| Compound | Space group | Functional | Calculated band gap [eV] |
|---|---|---|---|
| cubic CrGa | Fd-3m | HISS | 0.00 |